Calculated properties

Calculations on the reaction NH2* → NH* + H* on Al-terminated D023-ZrAl3(110) with optB88-vdW//rev-vdW-DF2 (remark: not checked against measurements) yield an energy of reaction with all species adsorbed separately of 0.10 eV.
With rev-vdW-DF2, we obtain for the reaction Si2H6* → 2 SiH3* on Rh(111) precovered with 2.5 Me-amd per nm² (1.57 nm² cell, Me-amd: N,N'-dimethylacetamidinate) (remark: not checked against measurements; it may split as it lands; a bond is so stretched that an adsorbate may be little more than its pieces) an energy of reaction with all species adsorbed separately of -4.47 eV.
With r²SCAN+rVV10//rev-vdW-DF2, we obtain for the reaction Mo(CH3C(CH2)(CH3)N)((CH3)3CN)* → Mo((CH3)3CN)* + CH3C(CH2)(CH3)N* on Si-terminated Mo5Si3(110) (remark: this method puts whole depositions too far uphill) an energy of reaction with all species adsorbed separately of 0.51 eV.
Calculations on the reaction Si-Si + HBr → Si-Br + H-Si of one molecule with one Si-Si bond in a-SiC:H with 42 at.% H (modeled as Si40C44H60) (at one 2.39 Å bond picked as typical, with the attacked Si bonded to 1 H, 2 C and 1 Si, and the leaving Si to 2 C and 2 Si at angles of 95°, 115° and 130° to the bond) with PBE0-D3(BJ) on r²SCAN+rVV10 geometries (remark: the same calculation in r2SCAN+rVV10 missed its lab check on reaction energies; the glass is a bond-switching model) yield a ΔrE relative to the infinitely separated molecule and glass, negative if exoergic of 1.03 eV.
With r²SCAN on r²SCAN+rVV10 geometries, we obtain for the reaction Zn-O + H2O → Zn-OH + H-O of one molecule with one Zn-O bond in vitreous ZnSnO3 (at one 1.99 Å bond picked as typical, with the attacked Zn bonded to 4 O, and the leaving O to 4 Zn at angles of 90°, 109° and 113° to the bond) (remark: the same calculation in r2SCAN+rVV10 missed its lab check on reaction energies; a learned potential made the glass; other bonds change too; the search is unsure in glasses with a metal; the energy may include a settling of the glass; the search may have missed a lower form) a ΔrE relative to the infinitely separated molecule and glass, negative if exoergic of 1.53 eV.
With RPBE//rev-vdW-DF2, we obtain for the reaction SiH3CH3* → CH3* + SiH3* on Si-terminated CoSi2(111) precovered with 5.4 CH3 per nm² (1.12 nm² cell) (remark: not checked against measurements; the surface itself rearranges; the layer rearranges into a lower form than its reference) an energy of reaction with all species adsorbed separately of -0.47 eV.
With rev-vdW-DF2, we obtain for Al(CH3)F* dissociation into AlF* and CH3* on the Al/Ru-terminated RuAl(110) surface (remark: this method puts whole depositions too far uphill) an energy of reaction with all species adsorbed separately of -0.24 eV.
With r²SCAN+rVV10, we obtain for the ligand transfer F* + Al(CH3)3 → CH3* + AlF(CH3)2, which hands CH3 to a top Al atom (originally bonded to 2 O and 2 F; already with 1 CH3 in place of as many F) on fluorinated α-Al2O3(0001), with 10.2 F per nm² (1.37 nm² cell) (remark: not checked against measurements; the ligand ends on another atom; the starting surface has a lower form) a reaction energy from the separated reactants to the separated products of -0.39 eV.
Calculations on the etch step (*Ge)2(*GeH)Ge(OH) + HBr(g) → (*Ge)2GeBr(OH) + *GeH2 (HBr breaking the Ge-Ge dimer bond) on germanium (100)-(2×1) surface whose dimers each carry one OH and one H, with OH always on the same side of the row (at the Ge that starts bonded to O at 1.80, Ge at 2.44, Ge at 2.45 and Ge at 2.51 Å, whose 2.51 Å bond breaks, 1.28 nm² cell) with r²SCAN+rVV10 (remark: not checked against measurements) yield a relative energy of the product (separated reactants = 0) of -0.87 eV.
With HSE06-D3(BJ)//r²SCAN+rVV10, we obtain for the reaction O-H* + MgCp2 → O-Mg(C5H5)* + CpH (first ligand exchange) on hydroxylated (001) surface of anatase TiO2, bearing 4.7 terminal OH groups per square nanometre (1.28 nm² cell) (remark: not checked against measurements) a reaction energy from separated reactants to separated products of -0.76 eV, an energy of reaction from isolated reactants to isolated products, at the best site identified of -1.23 eV, a reaction energy ΔE, separated reactants → adsorbed products (before desorption) of -1.17 eV and an energy required to desorb the gaseous product of 0.41 eV.
Calculations on the dissociation of adsorbed SiH2I2 into adsorbed SiHI2 and adsorbed H on the Si-terminated (011) surface of PtSi (b < a < c setting) precovered with 6.3 Cl per nm² (1.58 nm² cell) with RPBE//rev-vdW-DF2 (remark: not checked against measurements; the surface itself rearranges) yield an energy of reaction with all species adsorbed separately of 1.59 eV.
Calculations on CH2NH2* → CH2NH* + H* on θ-CuAl2(101) (Al/Cu-terminated) with optB88-vdW//rev-vdW-DF2 (remark: not checked against measurements) yield an energy of reaction with all species adsorbed separately of -0.09 eV.
Calculations on the dissociation of SiFI2* into SiI2* and F* on the Si-terminated HfSi(210) surface (lattice parameters b < c < a) with optB88-vdW//rev-vdW-DF2 (remark: not checked against measurements) yield an energy of reaction with all species adsorbed separately of -0.19 eV.
With r²SCAN+rVV10, we obtain for the reaction WF5* → WF4* + F* (further dissociation; following WF6 → WF5* + F*; the grafted W is bonded to three N of the surface) on bare β-Si3N4(0001) (1.50 nm² cell) (remark: not checked against measurements; the starting surface has a lower form) a reaction energy ΔE of -1.96 eV and a ΔEr to the product at the lowest-energy site found of -2.11 eV.
Calculations on the reaction Al-N + HCl → Al-Cl + H-N of one molecule with one Al-N bond in vitreous Al3O3N (at one 1.87 Å bond picked for a low transition state, with the attacked Al bonded to 2 O and 2 N, and the leaving N to 4 Al at angles of 82°, 110° and 156° to the bond) with r²SCAN on r²SCAN+rVV10 geometries (remark: the same calculation in r2SCAN+rVV10 missed its lab check on reaction energies; a learned potential made the glass; other bonds change too; the search is unsure in glasses with a metal; the molecule falls apart with no barrier) yield a ΔrE relative to the infinitely separated molecule and glass, negative if exoergic of 0.59 eV.
Calculations on the reaction O-H* + (O)2InMe* → (O)3In* + CH4 (later ligand exchange; following O-H* + InMe3 → O-InMe2* + CH4 and then O-H* + O-InMe2* → (O)2InMe* + CH4; the grafted In is bonded to three O of the surface) on bixbyite In2O3(111) ALD starting surface with 3.4 bridging hydroxyls (OH) per nm² (1.78 nm² cell) with RPBE//r²SCAN+rVV10 (remark: not checked against measurements) yield a reaction energy to separated products at the most favorable site found of 2.33 eV.